First-principles data

HSE06 ΔSCF on r²SCAN+rVV10 geometries gives a C atom (in C9H17N2O3Zr; bonded to H, 2 C and Zr; C-C 1.42 to 1.49 Å, C-Zr 2.43 Å; one of 2 alike) of the adsorbed product of the step O-Zr(C5H5)(NMe2)2* + O3 → O-Zr(NMe2)2(C5H5O3)* (earlier: ZrCp(NMe2)3 binds at O-H and loses NMe2 as HNMe2) on low-cristobalite SiO2 (101) facet terminated by single silanols at 4.9/nm² (adsorption density 0.61 nm⁻²) (remark: not checked against measurements; the product may have lower forms) a core-level shift of C 1s relative to C bonded to H, 2 C and Zr in gaseous ZrCp(NMe2)3 of -0.04 eV.